DFT results

Task: estimate the B3LYP-D4/C-PCM with 12 explicit outer waters result for [Rh(C3H4N2)(OH)(H2O)4]2+ in water (octahedral, singlet, ligand bound by 1 ring N, protonated at ring N; ligand, in any protonation state: pyrazole).
Answer: mean bond length from Rh to the ligand's ring N 2.012 Å, mean bond length from Rh to hydroxide 2.013 Å, mean bond length from Rh to water 2.076 Å, number of hydrogen bonds donated to the outer waters 10 and number of hydrogen bonds accepted from the outer waters 5